ZrS2 [P-3m1], 1T polytype, in shear on (0001) along [-1100], other stresses relaxed | r²SCAN+rVV10 (remark: the indices depend on the axes' setting, which may be turned 180° about c from the usual one) | linear-elastic shear modulus 10 GPa
AlSb [F-43m, No. 216], under (111)[11-2] shear, all other stress components relaxed | r²SCAN | linear-elastic shear modulus 26.9 GPa